First-principles data

* SiO2: α-quartz with 1 N added and 2 O removed, in charge state +1, structure 54db10: PBEsol energy difference ΔE with respect to the starting configuration 0.47 eV